DFT results

a single Si atom interacting with a perfect free-standing graphene monolayer (where it comes down on the surface) was studied in rev-vdW-DF2 on r²SCAN+rVV10 geometries, where its net spin moment equals 2 μ_B. interstitial oxygen near the SiO2-on-Si0.75Ge0.25(110) interface, Si0.75Ge0.25 strained to Si (0.3 Å into the amorphous SiO2 from interface 1, bonded to 2 Si at charge 0) was studied in HSE06 (remark: one site in one model; the defect moves or rebonds away from this site), where its total spin magnetic moment (q = 0) equals 0.00 μ_B, its minimum bond length at the O atom (O–Si bond), charge state 0 equals 1.600 angstrom and its q_IAO(O), charge state 0 equals -0.92 e. a Ga vacancy near the interface of Al2SiO5 on GaN(0001) (6.1 Å into the GaN from interface 1, the Ga face, (0001), of GaN against Al2SiO5, at a site bonded to 4 N) was studied in HSE06 (remark: one site in one model), where its total spin magnetic moment (q = -2) equals 1 μ_B, its shortest N-N distance across the vacancy in charge state -2 equals 3.44 angstrom and its largest Hirshfeld-projected spin on any one atom, an N atom, charge state -2 equals 0.75 μ_B. an O vacancy with 2 N in place of 2 O beside it near the interface of orthorhombic Hf0.5Zr0.5O2(100) on amorphous SiO2 (located 0.3 Å inside the orthorhombic Hf0.5Zr0.5O2 layer from interface 1) was studied in HSE06 (remark: one site in one model; the defect moves or rebonds away from this site), where its total spin magnetic moment (q = 0) equals 0.00 μ_B. In on Si's site with added H near the interface of HfO2 on Si(001) (3.0 Å into the Si from interface 1, the upper (001) face of Si against HfO2) was studied in HSE06 (remark: one site in one model; its depth differs with its charge), where its total spin magnetic moment (q = 0) equals 0.00 μ_B. P on Si's site with added H near the interface of HfO2/SiO2 on Si0.75Ge0.25(001) strained to Si (2.1 Å into the Si0.75Ge0.25 from interface 1, the upper (001) face of Si0.75Ge0.25 against SiO2) was studied in HSE06 (remark: one site in one model; its depth differs with its charge), where its total spin magnetic moment (q = +2) equals 0.00 μ_B. an N vacancy with added 2 F near the interface of Si2N2O on Si(001) (0.2 Å into the Si from interface 1) was studied in HSE06 (remark: one site in one model), where its total spin magnetic moment (q = +1) equals 0.00 μ_B. Within HSE06, interstitial hydrogen near the interface between Al2O3 and Ge(001) (7.0 Å into the Ge from interface 2, lower (001) face of Ge against Al2O3, bonded to 2 Ge at charge +1 and to 1 Ge at charge -1) (remark: one site in one model) is found to have a total spin magnetic moment (q = 0) of 1 μ_B, a minimum bond length at the H atom (H–Ge bond), charge state 0 of 1.643 angstrom, a q_IAO(H), charge state 0 of -0.07 e and a largest Hirshfeld-projected spin on any one atom, an Ge atom, charge state 0 of 0.23 μ_B. Ni_ad on the Se-terminated surface of free-standing monolayer MoSSe (Janus 2H) was studied in HSE06 (remark: such sites, shapes and spins missed their lab check), where its N_↑ − N_↓ (q = +1) equals 1 μ_B, its nearest-neighbour Ni–Se distance in charge state +1 equals 2.33 angstrom, its h_Ni above the outer atomic plane (q = +1) equals 1.31 angstrom, its Bader charge of Ni for the defect in charge state +1 equals 0.53 e, its N_↑ − N_↓ (q = 0) equals 0.0 μ_B and its nearest-neighbour Ni–Se distance in charge state 0 equals 2.20 angstrom. an O vacancy with added F near the interface of SiO2 on the polar faces of 4H-SiC (0.7 Å into the amorphous SiO2 from interface 2, the C face, (000-1), of 4H-SiC against SiO2) was studied in HSE06 (remark: one site in one model; its depth differs with its charge), where its total spin magnetic moment (q = 0) equals 1 μ_B, its minimum bond length at the F atom (F–Si bond), charge state 0 equals 1.566 angstrom, its q_IAO(F), charge state 0 equals -0.53 e and its largest Hirshfeld-projected spin on any one atom, an C atom, charge state 0 equals 0.61 μ_B. an O vacancy with added 2 H near the interface of amorphous HfO2 on amorphous InGaZnO4 (2.0 Å into the amorphous InGaZnO4 from interface 2) was studied in HSE06 (remark: one site in one model; the passivant doesn't stay bonded at the defect), where its total spin magnetic moment (q = +3) equals 1 μ_B and its largest Hirshfeld-projected spin on any one atom, an In atom, charge state +3 equals 0.37 μ_B. the oxygen vacancy with an added nitrogen atom near the interface of SiO2 deposited on the polar faces of GaN (depth 0.7 Å in a-SiO2 from interface 1 with the Ga face (0001) of GaN) was studied in HSE06 (remark: one site in one model), where its total spin magnetic moment (q = +1) equals 0.00 μ_B, its distance from the N atom to its nearest bonded neighbour, N, charge state +1 equals 1.643 angstrom and its q_IAO(N), charge state +1 equals -0.65 e. oxygen vacancy near the a-La2O3/a-HfO2 interface (d = 4.3 Å from interface 1 into a-HfO2, local coordination 3 × Hf) was studied in HSE06 (remark: one site in one model), where its total spin magnetic moment (q = 0) equals 0.00 μ_B and its shortest Hf-Hf distance across the vacancy in charge state 0 equals 3.44 angstrom. Si on Zn's site with added H near the interface of amorphous Al2O3 on ZnO(11-20) (at a depth of 2.4 Å in the ZnO from interface 1) was studied in HSE06 (remark: one site in one model), where its total spin magnetic moment (q = +3) equals 0.00 μ_B. Within HSE06, an O vacancy near the interface of Al2O3 on As-terminated GaAs(001) (2.5 Å into the amorphous Al2O3 from interface 1, the upper As-terminated (001) face of GaAs against Al2O3, at a site bonded to 3 Al) (remark: one site in one model) is found to have a total spin magnetic moment (q = +2) of 0.00 μ_B and a shortest Al-Al distance across the vacancy in charge state +2 of 3.08 angstrom. Within HSE06, N on O's site near the interface of amorphous Al2O3 on amorphous InGaZnO4 (5.2 Å into the amorphous Al2O3 from interface 2, at a site bonded to 3 Al) (remark: one site in one model) is found to have a total spin magnetic moment (q = +4) of 1 μ_B, a minimum bond length at the N atom (N–O bond), charge state +4 of 1.275 angstrom, a q_IAO(N), charge state +4 of 0.15 e and a largest Hirshfeld-projected spin on any one atom, an N atom, charge state +4 of 0.57 μ_B.